Simulation summary

TaRu (P4/mmm); DFT (r2SCAN); wavelength (dip in reflectance) 600 nm; reflectance (dip in reflectance) 49 %
Ti6C2O2N (C2/m); DFT (r2SCAN); field gradient Vzz (N) 0.62 ×10²¹ V/m²; field gradient's asymmetry (N) 0.19; quadrupole coupling size (N) 0.309 MHz; highest NQR line (N) 0.246 MHz
titanium niobium oxide (#8); DFT (r2SCAN); electrons per atom (filled shells, Ti 3d) 1.9; band centre from the valence band top (filled shells, Ti 3d) -3.28 eV; electrons per atom (filled shells, Nb 4d) 2.5; band centre from the valence band top (filled shells, Nb 4d) -4.32 eV; electrons per atom (filled shells, O 2p) 4.8; band centre from the valence band top (filled shells, O 2p) -2.93 eV
SnPtNb$_6$ (#200); DFT (r2SCAN); reflectance (450 nm) 61 %; reflectance (550 nm) 64 %; reflectance (633 nm) 66 %; reflectance (650 nm) 66 %
walstromite (Ca$_2$BaSi$_3$O$_9$); DFT (r2SCAN); electron density of states mass 0.46 m_e; effective density of conduction states at 300 K 7.8e+18 per cm³; distance to the next conduction band 1.02 eV; hole mass 4.2 m_e; hole density of states mass 11 m_e; effective density of valence states at 300 K 9.4e+20 per cm³
WCs$_3$Br$_8$ (#36); r2SCAN+U+rVV10; formation energy -1.3 eV/atom
Sn$_3$Pt$_4$ScLa$_2$ (#115); DFT (r2SCAN); volume 23 Å³/atom
Mg$_3$K$_2$RbH$_9$ (#166); r2SCAN shifted to the HSE06 gap; onset of direct absorption at 1 per μm 4.96 eV; calculated onset above band gap 1.09 eV; onset of direct absorption at 10 per μm 5.69 eV; direct absorption at 589 nm 0.00 per μm; efficiency of an ideal solar cell 0.5 μm thick by direct absorption 0.0 %
Cu$_2$Pd$_9$Mo (#123); DFT (r2SCAN); mean Bader basin volume (Mo) 13.1 Å³; mean Bader basin volume (Pd) 15.2 Å³; mean Bader basin volume (Cu) 11.5 Å³
La$_4$PN$_2$Te$_2$ (#12); r2SCAN+rVV10; nearest neighbours (La–N) 2.22 Å; nearest neighbours (La–P) 2.96 Å; nearest neighbours (La–Te) 3.46 Å
AuCuBa$_2$O$_4$ (#123); DFT (r2SCAN); volume 17 Å³/atom
TiWRh6 (P4/mmm); DFT (r2SCAN); formation energy -0.5 eV/atom